| compound | symmetry | system | functional | remark | result |
|---|---|---|---|---|---|
| Co2RuSi6 | P-3m1 | - | PET-OMat-S (machine-learned potential) | - | Hill shear modulus 52.87 GPa; E_VRH 142.2 GPa; second-order elastic constant C11 211.7 GPa; second-order elastic constant C12 103.4 GPa; second-order elastic constant C13 131.5 GPa; second-order elastic constant C33 228.3 GPa |
| TaMo5 | P2/m, no. 10 | - | EAM (force field) | - | lowest ω_opt(Γ) (< 0 if imaginary) 101.0 1/cm |
| Ga4TeSe2S | P3m1, no. 156 | - | PBE+D3(BJ) | doubtful | volumetric mass density 4.968 g/cm3 |
| silicon(IV) oxide | C2/c, no. 15 | -1.5% uniaxial deformation along [100] | Tersoff (force field) | - | strain-induced change in total energy 0.731 meV per atom; axial stress under uniaxial loading (tensile positive) -0.846 GPa |